| crystal | space group | system | functional | remark | result |
|---|---|---|---|---|---|
| NiCu | Pnma | (100) surface, 10.5 Å film | PBEsol | doubtful | net magnetization 0.1 μB per atom |
| (001) Ba$_3$Pd$_4$Zn$_4$ surface | I$\bar{4}$3m | 7.9 Å film | r²SCAN-L | - | DOS within ~0.2 eV of E$_F$ 0.491 states/eV per atom |
| ScPt$_2$Zn | P4/mmm | - | r2SCAN | - | DOS within ~0.2 eV of E$_F$ 0.249 states/eV per atom; average Fermi velocity 8.365 10⁵ m/s |
| Au2In2BiSb | P-4m2 | - | vdW-DF3-opt2 | - | DOS within ~0.4 eV of E$_F$ 0.409 states/eV per atom |